Calculated properties

(0001)-oriented wurtzite-phase ZnO, surface-hydroxylated to 5.6 bridging OH groups/nm², surface Zn atom (bonded to 3 O, and to O of the adsorbate; 1.3 Å below the adsorbate-free surface's top heavy atom) beside the adsorbed product of the step O-H* + Sn(OMe)4 → O-Sn(OMe)3* + MeOH, at a coverage of 0.92/nm²
functional: PBEsol ΔSCF on r2SCAN+rVV10 geometries
remark: its lab check passed, but had no case like this; the slab has an unscreened polarization field; the slab's own field lowers the top's lines by roughly 0.2 eV against the substrate's; its calibration, in a metal, may not carry over; the product may have lower forms
BE(Zn 2p3/2) relative to E<sub>vac</sub> of the surface prior to adsorption (single-line experimental calibration): 1024.30 eV